Relaxed structures from a DFT study of Bi on Cu's site at the 1/2⟨110⟩ 60° dislocation in Cu (Fm-3m)

They can include metastable forms and reference structures, such as a clean host or a free molecule. Learned potentials proposed many of the starting structures, and made any amorphous part.

The defect in the dipole's cell (BiCu629), relaxed in PBEsol with the first 426 atoms held:
630
Lattice="38.3183 0 -0.6299 1.134 24.7042 0.6525 0 0 7.559" pbc="T T T"
Cu 18.339 0.992 -0.262
Cu 37.302 9.267 -0.253
Cu 22.832 0.849 -0.23
Cu 27.319 0.823 -0.156
Cu 19.851 2.97 -0.183
Cu 34.447 11.239 -0.177
Cu 31.819 0.883 -0.057
Cu 24.316 2.868 -0.147
Cu 28.772 2.868 -0.083
Cu 25.798 4.902 -0.086
Cu 21.376 4.965 -0.121
Cu 16.905 5.121 -0.135
Cu 22.924 6.986 -0.073
Cu 27.272 6.958 -0.053
Cu 31.613 7.018 -0.056
Cu 18.603 7.118 -0.092
Cu 35.933 7.139 -0.117
Cu 33.022 9.123 -0.106
Cu 30.176 11.139 -0.064
Cu 31.607 13.244 -0.091
Cu 33.232 2.956 -0.027
Cu 37.722 3.107 0.033
Cu 30.205 4.933 -0.049
Cu 34.618 5.036 -0.019
Cu 24.434 9.028 -0.037
Cu 28.729 9.04 -0.048
Cu 20.152 9.137 -0.045
Cu 25.911 11.092 -0.016
Cu 21.645 11.161 -0.004
Cu 23.115 13.19 0.03
Cu 27.36 13.18 -0.005
Cu 28.777 15.287 0.007
Cu 30.151 17.4 0.036
Cu 24.568 15.238 0.063
Cu 20.353 15.375 0.083
Cu 25.974 17.339 0.115
Cu 21.868 17.389 0.132
Cu 24.024 19.441 0.17
Cu 28.649 19.459 0.201
Cu 1.882 7.311 0.271
Cu 25.514 21.459 0.269
Cu 22.476 23.546 0.329
Cu 30.078 21.494 0.379
Cu 26.986 23.493 0.387
Cu 31.522 23.528 0.525
Cu 0.779 5.183 0.729
Cu 3.948 3.23 0.837
Cu 20.588 0.906 1.011
Cu 16.083 1.089 0.986
Cu 11.574 1.232 0.953
Cu 8.514 3.272 1.002
Cu 5.376 5.264 1.049
Cu 25.073 0.823 1.06
Cu 22.087 2.905 1.091
Cu 26.544 2.857 1.143
Cu 17.604 3.058 1.067
Cu 13.071 3.241 1.051
Cu 19.151 5.034 1.129
Cu 14.624 5.216 1.125
Cu 9.965 5.306 1.124
Cu 38.073 7.225 1.056
Cu 35.164 9.186 1.094
Cu 33.741 13.292 1.095
Cu 29.57 0.842 1.157
Cu 34.068 0.947 1.237
Cu 31.001 2.902 1.207
Cu 23.59 4.921 1.154
Cu 28.002 4.907 1.194
Cu 32.408 4.977 1.225
Cu 20.756 7.04 1.176
Cu 25.098 6.959 1.198
Cu 29.444 6.98 1.209
Cu 33.777 7.071 1.185
Cu 16.478 7.215 1.163
Cu 8.213 7.37 1.197
Cu 12.332 7.409 1.169
Cu 26.582 9.021 1.222
Cu 22.288 9.067 1.22
Cu 30.876 9.075 1.191
Cu 18.027 9.23 1.212
Cu 13.807 9.441 1.219
Cu 28.043 11.108 1.226
Cu 32.311 11.181 1.15
Cu 29.481 13.21 1.22
Cu 30.89 15.311 1.211
Cu 32.265 17.403 1.168
Cu 35.471 3.026 1.258
Cu 36.843 5.107 1.274
Cu 23.778 11.107 1.253
Cu 19.519 11.247 1.256
Cu 15.279 11.455 1.26
Cu 25.239 13.164 1.277
Cu 20.992 13.262 1.296
Cu 16.753 13.47 1.3
Cu 22.46 15.28 1.336
Cu 26.672 15.254 1.301
Cu 18.243 15.485 1.344
Cu 4.005 7.338 1.35
Cu 23.921 17.324 1.386
Cu 28.05 17.378 1.352
Cu 19.789 17.499 1.393
Cu 15.524 17.684 1.382
Cu 26.353 19.438 1.435
Cu 21.692 19.502 1.432
Cu 17.148 19.687 1.429
Cu 30.935 19.482 1.532
Cu 23.237 21.484 1.509
Cu 18.7 21.659 1.49
Cu 14.21 21.822 1.469
Cu 15.713 23.815 1.548
Cu 27.796 21.473 1.567
Cu 24.729 23.501 1.611
Cu 20.22 23.628 1.573
Cu 32.362 21.517 1.75
Cu 29.252 23.505 1.707
Cu 33.785 23.576 1.852
Cu 1.669 3.186 1.986
Cu 13.827 1.177 2.232
Cu 6.231 3.251 2.2
Cu 3.078 5.236 2.17
Cu 22.832 0.849 2.29
Cu 18.339 0.992 2.257
Cu 19.851 2.97 2.336
Cu 15.343 3.156 2.32
Cu 10.794 3.279 2.294
Cu 37.302 9.267 2.267
Cu 34.447 11.239 2.343
Cu 27.319 0.823 2.363
Cu 24.316 2.868 2.373
Cu 28.772 2.868 2.437
Cu 25.798 4.902 2.434
Cu 21.376 4.965 2.399
Cu 16.905 5.121 2.384
Cu 7.662 5.286 2.365
Cu 12.299 5.29 2.387
Cu 22.924 6.986 2.447
Cu 18.603 7.118 2.427
Cu 35.933 7.139 2.403
Cu 14.389 7.326 2.424
Cu 10.282 7.41 2.438
Cu 33.022 9.123 2.414
Cu 31.607 13.244 2.429
Cu 33.018 15.344 2.383
Cu 31.819 0.883 2.463
Cu 33.232 2.956 2.492
Cu 30.205 4.933 2.47
Cu 34.618 5.036 2.501
Cu 27.272 6.958 2.466
Cu 31.613 7.018 2.463
Cu 6.117 7.343 2.503
Cu 24.434 9.028 2.483
Cu 28.729 9.04 2.472
Cu 20.152 9.137 2.475
Cu 15.915 9.339 2.473
Cu 11.7 9.499 2.49
Cu 25.911 11.092 2.504
Cu 30.176 11.139 2.456
Cu 21.645 11.161 2.515
Cu 17.398 11.351 2.517
Cu 13.156 11.537 2.525
Cu 23.115 13.19 2.549
Cu 27.36 13.18 2.514
Cu 28.777 15.287 2.526
Cu 37.722 3.107 2.552
Cu 18.872 13.364 2.558
Cu 14.627 13.561 2.56
Cu 24.568 15.238 2.583
Cu 20.353 15.375 2.603
Cu 16.121 15.583 2.602
Cu 25.974 17.339 2.635
Cu 30.151 17.4 2.555
Cu 21.868 17.389 2.652
Cu 17.672 17.601 2.65
Cu 24.025 19.441 2.689
Cu 28.649 19.459 2.72
Cu 19.401 19.596 2.692
Cu 14.919 19.76 2.68
Cu 16.449 21.751 2.742
Cu 1.882 7.311 2.79
Cu 25.514 21.459 2.788
Cu 20.964 21.561 2.758
Cu 22.476 23.546 2.849
Cu 17.964 23.725 2.821
Cu 13.468 23.881 2.791
Cu 30.078 21.494 2.898
Cu 26.986 23.493 2.907
Cu 31.522 23.528 3.045
Cu 0.779 5.183 3.249
Cu 3.948 3.23 3.357
Cu 20.588 0.906 3.531
Cu 16.083 1.089 3.505
Cu 11.574 1.232 3.472
Cu 8.514 3.272 3.521
Cu 25.073 0.823 3.579
Cu 22.087 2.905 3.61
Cu 17.604 3.058 3.587
Cu 13.071 3.241 3.571
Cu 19.151 5.034 3.649
Cu 14.624 5.216 3.644
Cu 5.376 5.264 3.569
Cu 9.965 5.306 3.644
Cu 38.073 7.225 3.576
Cu 35.164 9.186 3.614
Cu 33.741 13.292 3.615
Cu 29.57 0.842 3.676
Cu 26.544 2.857 3.662
Cu 31.001 2.902 3.727
Cu 23.59 4.921 3.674
Cu 28.002 4.907 3.713
Cu 32.408 4.977 3.744
Cu 20.756 7.04 3.696
Cu 25.098 6.959 3.718
Cu 29.444 6.98 3.729
Cu 33.777 7.071 3.705
Cu 16.478 7.215 3.683
Cu 8.213 7.37 3.717
Cu 12.332 7.409 3.689
Cu 26.582 9.021 3.741
Cu 22.288 9.067 3.739
Cu 30.876 9.075 3.711
Cu 18.027 9.23 3.732
Cu 13.807 9.441 3.739
Cu 28.043 11.108 3.746
Cu 32.311 11.181 3.669
Cu 29.481 13.21 3.74
Cu 30.89 15.311 3.731
Cu 32.265 17.403 3.688
Cu 34.068 0.947 3.757
Cu 35.471 3.026 3.777
Cu 36.843 5.107 3.793
Cu 23.778 11.107 3.772
Cu 19.519 11.247 3.776
Cu 15.279 11.455 3.779
Cu 25.239 13.164 3.796
Cu 20.992 13.262 3.816
Cu 16.753 13.47 3.819
Cu 26.672 15.254 3.821
Cu 4.005 7.338 3.87
Cu 22.46 15.28 3.855
Cu 18.243 15.485 3.864
Cu 23.921 17.324 3.905
Cu 28.05 17.378 3.872
Cu 19.789 17.499 3.913
Cu 15.524 17.684 3.902
Cu 17.148 19.687 3.948
Cu 26.353 19.438 3.955
Cu 21.692 19.502 3.951
Cu 23.237 21.484 4.028
Cu 18.7 21.659 4.01
Cu 14.21 21.822 3.989
Cu 30.935 19.482 4.052
Cu 27.796 21.473 4.087
Cu 24.729 23.501 4.13
Cu 20.22 23.628 4.093
Cu 15.713 23.815 4.068
Cu 29.252 23.505 4.226
Cu 32.362 21.517 4.27
Cu 33.785 23.576 4.372
Cu 1.669 3.186 4.505
Cu 6.231 3.251 4.719
Cu 3.078 5.236 4.69
Cu 22.832 0.849 4.81
Cu 18.339 0.992 4.777
Cu 13.827 1.177 4.751
Cu 15.343 3.156 4.84
Cu 10.794 3.279 4.814
Cu 37.302 9.267 4.786
Cu 27.319 0.823 4.883
Cu 24.316 2.868 4.892
Cu 19.851 2.97 4.856
Cu 21.376 4.965 4.919
Cu 16.905 5.121 4.904
Cu 7.662 5.286 4.885
Cu 12.299 5.29 4.907
Cu 18.603 7.118 4.947
Cu 35.933 7.139 4.922
Cu 14.389 7.326 4.943
Cu 33.022 9.123 4.934
Cu 34.447 11.239 4.862
Cu 31.607 13.244 4.948
Cu 33.018 15.344 4.902
Cu 31.819 0.883 4.982
Cu 28.772 2.868 4.956
Cu 33.232 2.956 5.012
Cu 25.798 4.902 4.953
Cu 30.205 4.933 4.99
Cu 34.618 5.036 5.02
Cu 22.924 6.986 4.966
Cu 27.272 6.958 4.986
Cu 31.613 7.018 4.983
Cu 6.117 7.343 5.022
Cu 10.282 7.41 4.958
Cu 24.434 9.028 5.003
Cu 28.729 9.04 4.992
Cu 20.152 9.137 4.994
Cu 15.915 9.339 4.992
Cu 11.7 9.499 5.01
Cu 25.911 11.092 5.023
Cu 30.176 11.139 4.975
Cu 21.645 11.161 5.035
Cu 17.398 11.351 5.037
Cu 13.156 11.537 5.045
Cu 27.36 13.18 5.034
Cu 28.777 15.287 5.046
Cu 37.722 3.107 5.072
Cu 23.115 13.19 5.069
Cu 18.872 13.364 5.078
Cu 14.627 13.561 5.08
Cu 24.568 15.238 5.102
Cu 20.353 15.375 5.122
Cu 16.121 15.583 5.122
Cu 30.151 17.4 5.075
Cu 25.974 17.339 5.155
Cu 21.868 17.389 5.172
Cu 17.672 17.601 5.17
Cu 24.024 19.441 5.209
Cu 28.649 19.459 5.24
Cu 19.401 19.596 5.211
Cu 14.919 19.76 5.199
Cu 1.882 7.311 5.31
Cu 25.514 21.459 5.308
Cu 20.964 21.561 5.278
Cu 16.449 21.751 5.262
Cu 17.964 23.725 5.341
Cu 13.468 23.881 5.311
Cu 30.078 21.494 5.418
Cu 22.476 23.546 5.368
Cu 26.986 23.493 5.427
Cu 31.522 23.528 5.564
Cu 0.779 5.183 5.768
Cu 3.948 3.23 5.877
Cu 16.083 1.089 6.025
Cu 11.574 1.232 5.992
Cu 8.514 3.272 6.041
Cu 25.073 0.823 6.099
Cu 20.588 0.906 6.05
Cu 22.087 2.905 6.13
Cu 17.604 3.058 6.107
Cu 13.071 3.241 6.09
Cu 5.376 5.264 6.088
Cu 38.073 7.225 6.096
Cu 35.164 9.186 6.133
Cu 33.741 13.292 6.134
Cu 29.57 0.842 6.196
Cu 26.544 2.857 6.182
Cu 31.001 2.902 6.247
Cu 23.59 4.921 6.194
Cu 28.002 4.907 6.233
Cu 19.151 5.034 6.168
Cu 14.624 5.216 6.164
Cu 9.965 5.306 6.164
Cu 20.756 7.04 6.215
Cu 25.098 6.959 6.237
Cu 29.444 6.98 6.249
Cu 33.777 7.071 6.224
Cu 16.478 7.215 6.202
Cu 8.213 7.37 6.236
Cu 12.332 7.409 6.209
Cu 30.876 9.075 6.231
Cu 32.311 11.181 6.189
Cu 32.265 17.403 6.207
Cu 34.068 0.947 6.277
Cu 35.471 3.026 6.297
Cu 32.408 4.977 6.264
Cu 36.843 5.107 6.313
Cu 26.582 9.021 6.261
Cu 22.288 9.067 6.259
Cu 18.027 9.23 6.251
Cu 13.807 9.441 6.258
Cu 23.778 11.107 6.292
Cu 28.043 11.108 6.265
Cu 19.519 11.247 6.296
Cu 15.279 11.455 6.299
Cu 25.239 13.164 6.316
Cu 29.481 13.21 6.259
Cu 20.992 13.262 6.335
Cu 16.753 13.47 6.339
Cu 26.672 15.254 6.34
Cu 30.89 15.311 6.251
Cu 4.005 7.338 6.389
Cu 22.46 15.28 6.375
Cu 18.243 15.485 6.384
Cu 23.921 17.324 6.425
Cu 28.05 17.378 6.392
Cu 19.789 17.499 6.433
Cu 15.524 17.684 6.422
Cu 26.353 19.438 6.475
Cu 21.692 19.502 6.471
Cu 17.148 19.687 6.468
Cu 23.237 21.484 6.548
Cu 18.7 21.659 6.53
Cu 14.21 21.822 6.509
Cu 30.935 19.482 6.572
Cu 27.796 21.473 6.606
Cu 24.729 23.501 6.65
Cu 20.22 23.628 6.614
Cu 15.713 23.815 6.588
Cu 29.252 23.505 6.746
Cu 32.362 21.517 6.789
Cu 33.785 23.576 6.892
Cu 1.669 3.186 7.025
Cu 6.231 3.251 7.239
Cu 3.078 5.236 7.209
Cu 13.827 1.177 7.271
Cu 10.794 3.279 7.334
Cu 15.343 3.156 7.359
Cu 7.662 5.286 7.405
Cu 12.299 5.29 7.426
Cu 33.018 15.344 7.422
Cu 6.117 7.343 7.542
Cu 14.389 7.326 7.463
Cu 10.282 7.41 7.478
Cu 15.915 9.339 7.512
Cu 11.7 9.499 7.53
Cu 17.398 11.351 7.556
Cu 13.156 11.537 7.565
Cu 18.872 13.364 7.599
Cu 14.627 13.561 7.599
Cu 16.121 15.583 7.641
Cu 17.672 17.601 7.689
Cu 19.401 19.596 7.732
Cu 14.919 19.76 7.72
Cu 20.964 21.561 7.798
Cu 16.449 21.751 7.781
Cu 13.468 23.881 7.83
Cu 17.964 23.725 7.86
Cu 36.316 1.031 0.006
Cu 33.232 19.515 0.436
Cu 34.632 21.573 0.59
Cu 36.038 23.653 0.635
Cu 2.515 1.189 0.718
Cu 37.748 19.656 0.663
Cu 39.129 21.748 0.674
Cu 36.493 17.536 0.843
Cu 7.056 1.244 0.867
Cu 37.999 13.439 0.909
Cu 36.579 11.311 0.998
Cu 35.145 15.404 1.005
Cu 9.598 9.489 1.249
Cu 5.382 9.42 1.327
Cu 6.799 11.507 1.324
Cu 11.035 11.572 1.276
Cu 8.238 13.623 1.323
Cu 12.499 13.622 1.303
Cu 5.443 15.542 1.303
Cu 9.712 15.717 1.334
Cu 13.992 15.657 1.338
Cu 2.379 17.689 1.306
Cu 6.976 17.771 1.287
Cu 3.825 19.891 1.273
Cu 2.22 23.834 1.325
Cu 2.531 11.445 1.442
Cu 3.965 13.525 1.387
Cu 1.08 15.559 1.446
Cu 11.217 17.78 1.359
Cu 12.716 19.814 1.406
Cu 8.332 19.855 1.362
Cu 5.295 21.886 1.352
Cu 9.772 21.894 1.421
Cu 6.735 23.921 1.413
Cu 1.117 9.347 1.524
Cu 11.233 23.919 1.506
Cu 0.253 1.119 1.929
Cu 35.514 19.577 1.856
Cu 36.889 21.658 1.903
Cu 38.29 23.743 1.925
Cu 38.617 17.616 2.029
Cu 4.786 1.228 2.053
Cu 9.323 1.254 2.181
Cu 38.71 11.386 2.164
Cu 37.27 15.486 2.16
Cu 34.379 17.446 2.241
Cu 35.87 13.358 2.263
Cu 36.316 1.031 2.525
Cu 7.495 9.448 2.538
Cu 4.667 11.473 2.632
Cu 8.915 11.558 2.554
Cu 6.11 13.551 2.608
Cu 10.367 13.645 2.569
Cu 7.57 15.689 2.598
Cu 11.853 15.703 2.593
Bi 4.682 17.739 2.603
Cu 13.372 17.743 2.631
Cu 9.068 17.791 2.609
Cu 1.642 19.738 2.578
Cu 10.522 19.847 2.648
Cu 6.177 19.936 2.609
Cu 3.045 21.846 2.586
Cu 7.563 21.923 2.649
Cu 4.479 23.895 2.624
Cu 3.254 9.395 2.669
Cu 1.807 13.48 2.72
Cu 3.193 15.513 2.658
Cu 11.991 21.872 2.711
Cu 8.998 23.937 2.726
Cu 33.232 19.515 2.955
Cu 34.632 21.573 3.109
Cu 2.516 1.189 3.239
Cu 37.749 19.656 3.181
Cu 39.13 21.749 3.192
Cu 36.038 23.653 3.154
Cu 7.059 1.245 3.388
Cu 38.001 13.438 3.432
Cu 36.494 17.536 3.362
Cu 36.579 11.311 3.518
Cu 35.146 15.404 3.526
Cu 5.382 9.419 3.848
Cu 9.598 9.49 3.768
Cu 6.798 11.507 3.844
Cu 11.035 11.572 3.795
Cu 8.238 13.624 3.841
Cu 12.5 13.622 3.821
Cu 2.22 23.835 3.844
Cu 3.962 13.522 3.921
Cu 5.435 15.545 3.923
Cu 9.711 15.717 3.851
Cu 13.992 15.657 3.857
Cu 2.387 17.683 3.936
Cu 6.975 17.769 3.92
Cu 11.216 17.78 3.879
Cu 12.715 19.814 3.927
Cu 3.828 19.895 3.903
Cu 8.33 19.855 3.894
Cu 5.298 21.886 3.881
Cu 9.77 21.895 3.945
Cu 6.738 23.921 3.935
Cu 1.118 9.346 4.045
Cu 2.53 11.443 3.965
Cu 1.083 15.556 3.974
Cu 11.232 23.92 4.027
Cu 0.252 1.121 4.447
Cu 35.511 19.577 4.374
Cu 36.886 21.659 4.42
Cu 38.288 23.745 4.444
Cu 4.785 1.223 4.574
Cu 38.612 17.622 4.56
Cu 9.318 1.249 4.701
Cu 38.715 11.394 4.684
Cu 37.275 15.49 4.681
Cu 35.874 13.36 4.784
Cu 34.377 17.446 4.759
Cu 36.316 1.032 5.045
Cu 7.497 9.446 5.057
Cu 8.917 11.556 5.072
Cu 6.118 13.55 5.14
Cu 10.37 13.644 5.085
Cu 7.579 15.681 5.125
Cu 11.855 15.703 5.11
Cu 13.374 17.743 5.15
Cu 9.073 17.782 5.143
Cu 1.632 19.744 5.104
Cu 6.09 19.822 5.136
Cu 3.034 21.848 5.119
Cu 4.477 23.887 5.146
Cu 3.255 9.399 5.19
Cu 4.669 11.479 5.155
Cu 1.825 13.512 5.24
Cu 3.247 15.616 5.18
Cu 4.671 17.723 5.208
Cu 10.515 19.842 5.17
Cu 7.526 21.879 5.169
Cu 11.985 21.869 5.232
Cu 8.983 23.921 5.246
Cu 33.232 19.515 5.475
Cu 34.632 21.573 5.629
Cu 37.74 19.661 5.701
Cu 39.119 21.752 5.712
Cu 36.039 23.653 5.674
Cu 2.515 1.188 5.758
Cu 7.053 1.238 5.907
Cu 38.009 13.446 5.95
Cu 36.486 17.538 5.881
Cu 36.582 11.313 6.037
Cu 35.145 15.405 6.044
Cu 9.598 9.49 6.288
Cu 11.034 11.573 6.315
Cu 12.498 13.623 6.341
Cu 5.383 9.419 6.367
Cu 6.803 11.5 6.362
Cu 3.97 13.556 6.434
Cu 8.248 13.617 6.361
Cu 5.424 15.638 6.394
Cu 9.721 15.708 6.371
Cu 13.992 15.657 6.377
Cu 2.465 17.694 6.401
Cu 6.879 17.754 6.383
Cu 11.224 17.777 6.398
Cu 3.853 19.8 6.368
Cu 8.3 19.833 6.407
Cu 12.716 19.813 6.445
Cu 5.283 21.856 6.396
Cu 2.214 23.84 6.364
Cu 2.533 11.459 6.484
Cu 1.098 15.574 6.49
Cu 9.752 21.882 6.463
Cu 6.729 23.904 6.453
Cu 11.225 23.914 6.546
Cu 1.119 9.351 6.565
Cu 35.51 19.578 6.896
Cu 36.885 21.659 6.944
Cu 0.252 1.121 6.969
Cu 38.288 23.744 6.966
Cu 4.784 1.223 7.09
Cu 38.605 17.623 7.053
Cu 9.318 1.249 7.22
Cu 38.715 11.395 7.203
Cu 37.271 15.49 7.197
Cu 35.872 13.36 7.301
Cu 34.378 17.446 7.281
Cu 7.496 9.446 7.578
Cu 8.917 11.555 7.595
Cu 6.12 13.549 7.633
Cu 10.369 13.643 7.611
Cu 7.582 15.681 7.629
Cu 11.855 15.703 7.634
Cu 4.671 17.731 7.559
Cu 9.075 17.782 7.634
Cu 1.631 19.742 7.608
Cu 6.09 19.825 7.642
Cu 3.032 21.847 7.611
Cu 3.255 9.399 7.707
Cu 4.67 11.48 7.669
Cu 3.248 15.619 7.687
Cu 13.374 17.743 7.671
Cu 10.517 19.841 7.684
Cu 7.524 21.879 7.689
Cu 11.986 21.869 7.749
Cu 4.475 23.887 7.661
Cu 1.825 13.515 7.758
Cu 8.981 23.92 7.765

The defect in the perfect supercell (BiCu242), relaxed in PBEsol with the first 39 atoms held:
243
Lattice="19.6389 0 1.2598 10.9105 18.5157 1.2598 0 0 7.559" pbc="T T T"
Cu 6.546 6.172 1.26
Cu 8.001 8.229 1.26
Cu 7.274 4.115 2.52
Cu 8.728 6.172 2.52
Cu 5.819 8.229 2.52
Cu 10.183 8.229 2.52
Cu 23.276 8.229 2.52
Cu 16.002 10.287 2.52
Cu 20.366 10.287 2.52
Cu 17.457 12.344 2.52
Cu 18.912 14.401 2.52
Cu 6.546 6.172 3.78
Cu 8.001 8.229 3.78
Cu 18.184 10.287 3.78
Cu 19.639 12.344 3.78
Cu 7.274 4.115 5.039
Cu 8.728 6.172 5.039
Cu 5.819 8.229 5.039
Cu 10.183 8.229 5.039
Cu 23.276 8.229 5.039
Cu 16.002 10.287 5.039
Cu 20.366 10.287 5.039
Cu 17.457 12.344 5.039
Cu 18.912 14.401 5.039
Cu 6.546 6.172 6.299
Cu 8.001 8.229 6.299
Cu 18.184 10.287 6.299
Cu 19.639 12.344 6.299
Cu 7.274 4.115 7.559
Cu 8.728 6.172 7.559
Cu 5.819 8.229 7.559
Cu 10.183 8.229 7.559
Cu 23.276 8.229 7.559
Cu 16.002 10.287 7.559
Cu 20.366 10.287 7.559
Cu 17.457 12.344 7.559
Cu 18.912 14.401 7.559
Cu 18.184 10.287 8.819
Cu 19.639 12.344 8.819
Cu 0.131 -0.002 0.052
Cu 6.555 0.001 1.258
Cu 10.884 -0.002 1.26
Cu 15.146 0.001 1.315
Cu 3.658 2.06 1.262
Cu 8.002 2.06 1.26
Cu 12.347 2.061 1.258
Cu 16.682 2.178 1.312
Cu 5.098 4.116 1.261
Cu 9.452 4.117 1.259
Cu 13.809 4.128 1.258
Cu 10.907 6.174 1.259
Cu 15.267 6.197 1.259
Cu 12.364 8.227 1.258
Cu 9.456 10.275 1.261
Cu 13.821 10.288 1.258
Cu 10.917 12.318 1.259
Cu 12.376 14.387 1.259
Cu 4.397 -0.002 2.52
Cu 8.718 0 2.518
Cu 13.035 0.005 2.532
Cu 1.467 2.052 2.518
Cu 5.832 2.059 2.52
Cu 10.173 2.06 2.518
Cu 14.511 2.083 2.527
Cu 18.918 2.066 2.523
Cu 2.911 4.113 2.519
Cu 11.629 4.119 2.516
Cu 20.368 4.116 2.519
Cu 15.979 4.168 2.531
Cu 4.364 6.172 2.519
Cu 13.086 6.18 2.517
Cu 17.454 6.193 2.521
Cu 21.823 6.173 2.519
Cu 14.543 8.242 2.517
Cu 18.912 8.236 2.521
Cu 7.272 10.28 2.522
Cu 11.643 10.273 2.517
Cu 24.727 10.281 2.52
Cu 8.73 12.322 2.522
Cu 13.099 12.335 2.517
Cu 21.817 12.34 2.52
Cu 26.181 12.326 2.522
Cu 10.206 14.348 2.533
Cu 14.556 14.397 2.517
Cu 23.261 14.392 2.522
Cu 27.637 14.359 2.527
Cu 11.675 16.433 2.527
Cu 24.693 16.442 2.525
Cu 16.012 16.456 2.518
Cu 20.354 16.456 2.52
Cu 13.15 18.511 2.533
Cu 17.454 0 2.605
Cu 29.139 16.337 2.575
Cu 6.556 0 3.78
Cu 10.877 0.001 3.779
Cu 15.237 0.015 3.78
Cu 3.658 2.061 3.776
Cu 8.003 2.058 3.779
Cu 12.338 2.069 3.779
Cu 16.703 2.088 3.776
Cu 5.097 4.117 3.778
Cu 9.453 4.115 3.779
Cu 13.799 4.135 3.778
Cu 18.176 4.125 3.777
Cu 10.908 6.173 3.779
Cu 15.262 6.205 3.779
Cu 19.637 6.173 3.778
Cu 12.364 8.228 3.779
Cu 16.727 8.242 3.779
Cu 21.093 8.228 3.779
Cu 9.458 10.274 3.78
Cu 13.821 10.288 3.779
Cu 22.547 10.285 3.78
Cu 10.923 12.31 3.779
Cu 15.277 12.343 3.78
Cu 24.001 12.342 3.78
Cu 12.386 14.38 3.78
Cu 16.732 14.401 3.779
Cu 21.088 14.398 3.781
Cu 25.456 14.398 3.781
Cu 13.847 16.446 3.78
Cu 26.905 16.448 3.788
Cu 18.182 16.457 3.78
Cu 22.527 16.455 3.782
Cu 10.948 18.5 3.777
Cu 0.128 -0.001 4.983
Cu 4.391 0.002 5.039
Cu 8.719 -0.001 5.041
Cu 13.034 0.005 5.025
Cu 17.459 0 4.954
Cu 1.492 2.073 5.033
Cu 5.832 2.06 5.039
Cu 10.173 2.059 5.041
Cu 14.51 2.083 5.03
Cu 18.919 2.067 5.029
Cu 2.924 4.123 5.037
Cu 11.629 4.119 5.041
Cu 20.368 4.118 5.037
Cu 15.979 4.168 5.025
Cu 4.368 6.175 5.038
Cu 13.086 6.181 5.041
Cu 17.454 6.194 5.036
Cu 21.822 6.173 5.038
Cu 14.542 8.242 5.041
Cu 18.912 8.236 5.037
Cu 7.272 10.279 5.038
Cu 11.643 10.274 5.042
Cu 24.73 10.287 5.04
Cu 8.731 12.322 5.037
Cu 13.099 12.335 5.042
Cu 21.821 12.344 5.039
Cu 26.186 12.343 5.04
Cu 10.206 14.348 5.027
Cu 14.556 14.396 5.042
Cu 23.274 14.403 5.04
Cu 27.648 14.39 5.041
Cu 11.674 16.432 5.031
Cu 29.12 16.427 5.041
Cu 16.012 16.456 5.04
Cu 20.354 16.456 5.039
Cu 24.718 16.464 5.04
Cu 13.15 18.511 5.025
Cu 15.144 0.002 6.246
Cu 16.685 2.178 6.243
Cu 2.234 0.005 6.297
Cu 6.553 0 6.299
Cu 3.663 2.066 6.298
Cu 8.002 2.059 6.299
Cu 12.347 2.061 6.3
Cu 5.101 4.12 6.299
Cu 9.452 4.117 6.299
Cu 13.809 4.128 6.299
Cu 18.186 4.156 6.291
Cu 10.907 6.174 6.299
Cu 15.268 6.198 6.299
Cu 19.643 6.19 6.297
Cu 12.364 8.228 6.301
Cu 16.729 8.241 6.298
Cu 21.096 8.235 6.298
Cu 9.457 10.275 6.298
Cu 13.821 10.289 6.301
Cu 22.548 10.287 6.299
Cu 10.918 12.318 6.3
Cu 15.278 12.342 6.3
Cu 24.001 12.343 6.3
Cu 12.376 14.387 6.301
Cu 16.734 14.399 6.3
Cu 21.088 14.399 6.298
Cu 25.456 14.399 6.299
Cu 26.906 16.449 6.294
Cu 13.838 16.454 6.3
Cu 18.183 16.456 6.299
Cu 22.527 16.456 6.297
Cu 29.141 16.337 7.505
Cu 4.389 0.002 7.558
Cu 8.721 0 7.559
Bi 17.457 0 7.558
Cu 1.492 2.072 7.562
Cu 5.831 2.06 7.56
Cu 10.175 2.059 7.559
Cu 14.521 2.073 7.558
Cu 18.993 2.173 7.556
Cu 2.925 4.122 7.56
Cu 11.632 4.118 7.558
Cu 15.988 4.163 7.557
Cu 20.396 4.157 7.557
Cu 4.369 6.175 7.56
Cu 13.089 6.178 7.558
Cu 17.456 6.199 7.558
Cu 21.831 6.186 7.559
Cu 14.544 8.239 7.558
Cu 18.914 8.24 7.559
Cu 7.271 10.276 7.559
Cu 11.641 10.276 7.559
Cu 24.727 10.28 7.558
Cu 8.728 12.317 7.559
Cu 13.096 12.338 7.559
Cu 21.816 12.341 7.558
Cu 26.18 12.326 7.557
Cu 10.197 14.352 7.56
Cu 14.553 14.398 7.559
Cu 23.26 14.393 7.558
Cu 27.637 14.36 7.554
Cu 11.664 16.442 7.559
Cu 24.692 16.444 7.554
Cu 16.01 16.457 7.559
Cu 20.354 16.455 7.558
Cu 21.796 18.513 7.559
Cu 18.186 4.155 8.822
Cu 19.643 6.19 8.82
Cu 16.728 8.241 8.819
Cu 21.096 8.234 8.819
Cu 22.545 10.283 8.819
Cu 15.278 12.342 8.818
Cu 23.992 12.329 8.819
Cu 16.734 14.399 8.818
Cu 21.084 14.396 8.819
Cu 25.427 14.358 8.82
Cu 26.831 16.342 8.821
Cu 13.838 16.455 8.817
Cu 18.183 16.456 8.818
Cu 22.522 16.45 8.819
Cu 23.951 18.511 8.819
